DFT results

Calculations on the Na–Se pair (neutral atoms, isolated) (pair energy minus the sum of the isolated-atom energies, lowest state found) with scalar-relativistic PBE0 (remark: not checked against measurements) yield a two-body interaction energy at 0.2 Å separation of 7177.8 eV, a two-body interaction energy at 0.25 Å separation of 4542.2 eV, a two-body interaction energy at 0.3 Å separation of 2977.7 eV, a two-body interaction energy at 0.35 Å separation of 2020.7 eV, a two-body interaction energy at 0.4 Å separation of 1415.6 eV and a two-body interaction energy at 0.45 Å separation of 1023.5 eV.
With scalar-relativistic LDA, we obtain for the He–Si pair (neutral atoms, isolated) (pair energy minus the sum of the isolated-atom energies, lowest state found) (remark: not checked against measurements) a two-body interaction energy at 0.6 Å separation of 65.58 eV, a two-body interaction energy at 0.7 Å separation of 38.81 eV, a two-body interaction energy at 0.8 Å separation of 23.08 eV, a two-body interaction energy at 0.9 Å separation of 13.80 eV, a two-body interaction energy at 1 Å separation of 8.323 eV and a two-body interaction energy at 1.1 Å separation of 5.072 eV.
Calculations on the Al–Co pair (neutral atoms, isolated) (pair energy minus the sum of the isolated-atom energies, lowest state found) with scalar-relativistic Hartree-Fock (remark: not checked against measurements) yield a two-body interaction energy at 0.15 Å separation of 11785.6 eV, a two-body interaction energy at 0.2 Å separation of 6744.5 eV, a two-body interaction energy at 0.25 Å separation of 4310.6 eV, a two-body interaction energy at 0.3 Å separation of 2830.2 eV, a two-body interaction energy at 0.35 Å separation of 1905.0 eV and a two-body interaction energy at 0.4 Å separation of 1328.2 eV.
With scalar-relativistic ωB97M-V, we obtain for the Re–Au pair (neutral atoms, isolated) (pair energy minus the sum of the isolated-atom energies, lowest state found) (remark: not checked against measurements; lacks spin-orbit coupling, which matters here) a two-body interaction energy at 1.8 Å separation of 8.072 eV, a two-body interaction energy at 2 Å separation of 2.198 eV, a two-body interaction energy at 2.2 Å separation of -0.219 eV and a two-body interaction energy at 2.4 Å separation of -1.146 eV.
With scalar-relativistic CCSD(T), we obtain for an isolated pair of neutral Ni and Ru atoms (lowest electronic state found, relative to the separate atoms) (remark: not checked against measurements) a two-body interaction energy at 0.7 Å separation of 550.4 eV, a two-body interaction energy at 1.1 Å separation of 66.76 eV, a two-body interaction energy at 1.4 Å separation of 13.23 eV, a two-body interaction energy at 1.5 Å separation of 7.178 eV, a two-body interaction energy at 1.6 Å separation of 3.493 eV and a two-body interaction energy at 1.8 Å separation of -0.673 eV.
Calculations on an isolated pair of neutral Sc and Pd atoms (lowest electronic state found, relative to the separate atoms) with scalar-relativistic ωB97M-V (remark: not checked against measurements) yield a two-body interaction energy at 0.6 Å separation of 955.0 eV, a two-body interaction energy at 0.7 Å separation of 540.7 eV, a two-body interaction energy at 0.8 Å separation of 310.6 eV, a two-body interaction energy at 0.9 Å separation of 184.7 eV, a two-body interaction energy at 1 Å separation of 113.0 eV and a two-body interaction energy at 1.1 Å separation of 69.93 eV.
With scalar-relativistic LDA, we obtain for an isolated pair of neutral H and Mo atoms (lowest electronic state found, relative to the separate atoms) (remark: not checked against measurements) a two-body interaction energy at 1.2 Å separation of 0.355 eV, a two-body interaction energy at 1.3 Å separation of -1.140 eV and a two-body interaction energy at 1.4 Å separation of -2.058 eV.
Calculations on the He–Os pair (neutral atoms, isolated) (pair energy minus the sum of the isolated-atom energies, lowest state found) with scalar-relativistic r2SCAN (remark: not checked against measurements; lacks spin-orbit coupling, which matters here) yield a two-body interaction energy at 1.2 Å separation of 6.355 eV, a two-body interaction energy at 1.3 Å separation of 4.030 eV, a two-body interaction energy at 1.4 Å separation of 2.701 eV, a two-body interaction energy at 1.5 Å separation of 2.003 eV, a two-body interaction energy at 1.6 Å separation of 1.653 eV and a two-body interaction energy at 1.8 Å separation of 0.977 eV.
Calculations on an isolated pair of neutral Cl and Pb atoms (lowest electronic state found, relative to the separate atoms) with scalar-relativistic PBE0 (remark: not checked against measurements) yield a two-body interaction energy at 0.3 Å separation of 8131.7 eV, a two-body interaction energy at 0.35 Å separation of 5493.8 eV, a two-body interaction energy at 0.4 Å separation of 3823.6 eV, a two-body interaction energy at 0.45 Å separation of 2724.1 eV, a two-body interaction energy at 0.5 Å separation of 1989.7 eV and a two-body interaction energy at 0.6 Å separation of 1136.5 eV.
Calculations on the Rh–Tl pair (neutral atoms, isolated) (pair energy minus the sum of the isolated-atom energies, lowest state found) with scalar-relativistic r2SCAN (remark: not checked against measurements; lacks spin-orbit coupling, which matters here) yield a two-body interaction energy at 1.1 Å separation of 192.2 eV, a two-body interaction energy at 1.2 Å separation of 125.3 eV, a two-body interaction energy at 1.3 Å separation of 81.79 eV, a two-body interaction energy at 1.4 Å separation of 52.85 eV, a two-body interaction energy at 1.5 Å separation of 33.68 eV and a two-body interaction energy at 1.6 Å separation of 20.97 eV.
Calculations on the Mg–K pair (neutral atoms, isolated) (pair energy minus the sum of the isolated-atom energies, lowest state found) with scalar-relativistic r2SCAN (remark: not checked against measurements) yield a two-body interaction energy at 1.5 Å separation of 12.98 eV, a two-body interaction energy at 1.6 Å separation of 9.625 eV, a two-body interaction energy at 1.8 Å separation of 5.693 eV, a two-body interaction energy at 2 Å separation of 3.621 eV, a two-body interaction energy at 2.2 Å separation of 2.383 eV and a two-body interaction energy at 2.4 Å separation of 1.587 eV.
Calculations on the P–Pb pair (neutral atoms, isolated) (pair energy minus the sum of the isolated-atom energies, lowest state found) with scalar-relativistic PBE0 (remark: not checked against measurements; lacks spin-orbit coupling, which matters here) yield a two-body interaction energy at 1.6 Å separation of 9.735 eV, a two-body interaction energy at 1.8 Å separation of 2.081 eV, a two-body interaction energy at 2 Å separation of -1.132 eV and a two-body interaction energy at 2.2 Å separation of -2.197 eV.
With scalar-relativistic MP2, we obtain for the Br–Rb pair (neutral atoms, isolated) (pair energy minus the sum of the isolated-atom energies, lowest state found) (remark: not checked against measurements) a two-body interaction energy at 2 Å separation of 2.600 eV, a two-body interaction energy at 2.2 Å separation of -0.917 eV and a two-body interaction energy at 2.4 Å separation of -2.745 eV.
Calculations on the B–Ir pair (neutral atoms, isolated) (pair energy minus the sum of the isolated-atom energies, lowest state found) with scalar-relativistic MP2 (remark: not checked against measurements) yield a two-body interaction energy at 0.5 Å separation of 595.2 eV and a two-body interaction energy at 0.6 Å separation of 331.9 eV.
With scalar-relativistic r2SCAN, we obtain for an isolated pair of neutral Be and Cd atoms (lowest electronic state found, relative to the separate atoms) (remark: not checked against measurements) a two-body interaction energy at 2.6 Å separation of -0.127 eV.
With scalar-relativistic LDA, we obtain for the Mn–Os pair (neutral atoms, isolated) (pair energy minus the sum of the isolated-atom energies, lowest state found) (remark: not checked against measurements; lacks spin-orbit coupling, which matters here) a two-body interaction energy at 1 Å separation of 126.8 eV, a two-body interaction energy at 1.1 Å separation of 72.39 eV, a two-body interaction energy at 1.2 Å separation of 39.70 eV, a two-body interaction energy at 1.3 Å separation of 20.23 eV, a two-body interaction energy at 1.4 Å separation of 8.841 eV and a two-body interaction energy at 1.5 Å separation of 2.350 eV.